Calculated properties

Al2Ga2In3As7 (space group I-4m2, #119) by DFT (PBEsol) -> Debye temperature from elastic constants 292.6 K
VCoGe (space group P63/mmc) by HSE06 hybrid DFT -> average volume per atom 12.1 Å^3/atom
PdAl6Ge2 (space group P-62m) by PET-OMAD-S (machine-learned potential) -> average volume per atom 16.7 Å^3/atom
Hg3CdS3Te (space group R3m, #160) by WC -> formation energy -0.26 eV atom⁻¹